Calculated properties

| formula | space group | system | functional | remark | result |
|---|---|---|---|---|---|
| silanol-terminated SiO2 (α-cristobalite, (101) face) with 4.9 single ≡Si–OH sites per nm² | - | C atom (in C6H18HfN3OZn; bonded to 3 H and N; one of 6 alike) of the adsorbed product of the step Zn-O-H* + Hf(NMe2)4 → Zn-O-Hf(NMe2)3* + HNMe2 (earlier: ZnMe2 binds at O-H and loses Me as CH4, then H2O replaces the grafted group's Me with OH, releasing CH4), 0.61 nm⁻² coverage | r²SCAN on r²SCAN+rVV10 geometries | the product may have lower forms | ground-state Bader charge of C 0.38 e; Bader charge of C with the core hole (hole charge included) -0.76 e; gain in QTAIM electron population of the adsorbate due to the core hole (exaggerates the charge transfer) 0.06; initial-state C 1s CLS range over like atoms (max − min) 0.54 eV |
| conversion of adsorbed CHCHCO and adsorbed oxygen into adsorbed CCHCO and adsorbed OH on Rh(111) | - | - | rev-vdW-DF2 | this method missed its lab check | activation energy E_a (reference: reactants adsorbed separately) 1.35 eV |
| monolayer of MoS2 | - | one impact of a neutral 75 eV Ar atom, incident along the normal, aimed at a point 0.1 Å from the middle of the widest gap between the top atoms, on a line that passes 1.73 Å from S at the top and 1.87 Å from S at the top, slab at 0 K, depths below the host's highest atom, negative above it | r²SCAN molecular dynamics | one trajectory, not a mean | slab kinetic energy at 354.3 fs 8.72 eV |
| wurtzite CoO(0001) with 5.7 bridging OH per nm² (a model of cobalt's native oxide) | - | reaction HfCl4 → HfCl3* + Cl* at a full inhibitor layer of acetylacetone (enol) (bound by Hacac + OH* → C5H7O2* + H2O; 2.8 per nm²), 1.40 nm² cell | r²SCAN+rVV10 | not checked against measurements; an unconfirmed saddle | E_TS relative to the separated reactants -2.58 eV; shift of the transition-state energy by the inhibitor, inhibited less uninhibited surface, each at its best site 0.18 eV |
| O vacancy in amorphous In–Ga–Zn–O with a cation ratio In:Ga:Zn of 3:2:1 | - | realization no. 1 of the 174-atom cell, electron chemical potential at the CBM, atomic reference ½O2 | DFT-HSE06 | a learned potential made the glass; not checked against measurements | minimum formation energy among the sites for charge +2 2.05 eV; minimum formation energy among the sites for charge 0 2.33 eV |
| Cl substituting for Mo at the coincidence interface of tetragonal MoSi2(110) with Si-terminated 3C-SiC(111) | - | 0.71 nm² of interface per solute atom, surface cell ratio 4:9, relative rotation 0.1°, residual SiC strain -2% / -2.3% | RPBE | the same calculation in r2SCAN missed its lab check; an idealized interface, with no sites tried inside the SiC; includes a transfer of charge that parted faces wouldn't have | Δ(2γ_int) per solute atom in the Rice-Wang model, solute on the SiC fracture surface (negative = embrittling) -4.05 eV |
| AlF overlayer on CoAl(110) with both Al and Co exposed | - | supercell area of 0.91 nm² | rev-vdW-DF2 | - | surface work function at 1.1 adsorbates/nm² 5.49 eV; average QTAIM (Bader) charge per adsorbate at 1.1 nm⁻² 0.74 e; surface work function at 6.6 adsorbates/nm² 4.59 eV; average QTAIM (Bader) charge per adsorbate at 6.6 nm⁻² 0.76 e; surface work function at 8.8 adsorbates/nm² 4.34 eV; average QTAIM (Bader) charge per adsorbate at 8.8 nm⁻² 0.65 e |
| Y5Ge3C | P63/mcm | r2SCAN structure | DFT-HSE06 | - | product of bulk resistivity and electron mean free path for current along a, with constant mean free path 73.0 ×10⁻¹⁶ Ω m²; (ρ₀λ)_c, constant mean free path 15.5 ×10⁻¹⁶ Ω m²; resistivity scaling figure of merit ρλ (constant-λ approximation, from orientation-averaged σ) 32.6 ×10⁻¹⁶ Ω m² |
| Sn-doped wurtzite Zn0.67Mg0.33O with Sn on 4.17% of cation sites and charge-compensating vacancies on 4.17% of cation sites | - | fully relaxed Zn28Mg16Sn2O48 supercell, one special quasi-random structure | DFT-PBEsol | the same calculation in r2SCAN+rVV10 missed its lab check | basal-plane high-frequency permittivity ε_∞,11, 3 ∥ c 4.09; ion-clamped dielectric constant parallel to c 4.21 |
| the gas-phase dissociation SH → S + H | - | - | CCSD(T)//ωB97X-D3(BJ) | not checked against measurements | BDE(0 K) 3.59 eV |
| O diffusion along the Σ3 (110) twist grain boundary in bcc Mo | - | - | DFT-r2SCAN | this method missed its lab check | diffusion activation energy along [1-12], including any defect formation 0.97 eV; diffusion activation energy along [1-1-1], including any defect formation 1.05 eV |
| W (tungsten) | Im-3m, No. 229 | vacancy (V_W) | DFT-PBEsol | the same calculation in r2SCAN missed its lab check on diffusion in compounds, but not in pure metals | E_form 3.42 eV |
| gas-phase reaction Ru(dmpd)2 + Si(OH)4 → Ru(OSi(OH)3)(dmpd) + Hdmpd | - | second reactant: a molecular model of a silanol, in a model with no Si-H; surface modeled: silica; Hdmpd: 2,4-dimethyl-1,3-pentadiene, dmpd: 2,4-dimethylpentadienyl | PW6B95-D3(BJ)//ωB97X-D3(BJ) | not checked against measurements; the saddle lies below the separated products; part of the path wasn't followed, so the barrier may be higher | activation enthalpy ΔH‡ at 298 K for the singlet pathway from isolated reactants 54.4 kJ/mol |
| the reaction RuCp2* → Ru(Cp)* + (Cp)* on Al-terminated RuAl(100) | - | - | r²SCAN+rVV10//rev-vdW-DF2 | the same calculation in rev-vdW-DF2 missed its lab check; the saddle is mainly another motion than the bond's breaking | activation energy (E_a) relative to the adsorbed reactant state 1.97 eV; transition-state energy relative to the gas-phase reactant 1.36 eV |
| w-GaN(0001) capacitor (Pt(111) electrodes, shorted, V = 0) | - | film thickness 8 cation planes, face-centered cubic platinum strained in-plane to match the film, atomically sharp interfaces, single-domain state | RPBE on r²SCAN+rVV10 geometries | the same calculation in r2SCAN+rVV10 missed its lab check; includes any change in the interface's bonding | change in the interfacial barrier E_C − E_F on ferroelectric switching (P away from minus toward the electrode) -0.09 eV |
| (Sc, P) co-doped anatase TiO2 (1 Sc_Ti + 1 P_Ti in 8 f.u.) | - | stress-free Cm structure, most stable atomic arrangement found | HSE06 on r²SCAN+rVV10 geometries | not checked against measurements | calculated bandgap 3.97 eV |